First-principles data

GaAl$_5$As$_3$Sb$_3$ (Pm, monoclinic), $\mathrm{Ti_{Al}}$ center (site 2 of 5), 1 of 20 replaced by r2SCAN+rVV10 → M$_{tot}$ per cell 1 Bohr magnetons, largest on-site spin moment 0.880 Bohr magnetons
Al$_6$C$_3$N$_2$ (R$\bar{3}$m, rhombohedral), $\mathrm{Se_{N}}$ center, 1 of 8 replaced by r2SCAN (remark: doubtful) → M$_{tot}$ per cell 0.125 Bohr magnetons, largest on-site spin moment 0.004 Bohr magnetons
lithium orthotantalate (I$\bar{4}$3m, cubic), $\mathrm{Zn_{Li}}$ center, 1 of 12 replaced by WC → M$_{tot}$ per cell 1 Bohr magnetons, largest on-site spin moment 0.166 Bohr magnetons
orthorhombic zinc silicon nitride, $\mathrm{Ta_{Zn}}$ center, 1 of 8 replaced by r2SCAN+D3(BJ) (remark: doubtful) → M$_{tot}$ per cell 3 Bohr magnetons, largest on-site spin moment 1.114 Bohr magnetons